Calculated properties

Ba2MnNiO6 (space group P4/mmm), -0.5% uniaxial strain along [110] by PET-OMat-S (machine-learned potential) -> atomic volume 13.2 Å^3/atom